[r2SCAN+rVV10] Pca2_1 Hf₀.₅Zr₀.₅O₂ (001) slab in vacuum (2 cation layers), 2 F in place of one O at a substitution density of 2 per 26 Å² on each surface, polar axis [001], Hf and Zr occupying alternate planes, face polarity assigned from the original cut (remark: not checked against measurements): energy of the crystal that it was cut from relative to the bulk monoclinic (P21/c) phase = 39.3 meV per cation
[LDA on r2SCAN+rVV10 geometries] c-HfO₂ (100) slab in vacuum (Fm-3m, 2 cation layers), clean slab with symmetry constraints (remark: not checked against measurements): energy of the crystal that it was cut from relative to the bulk monoclinic (P21/c) phase = 166.0 meV per cation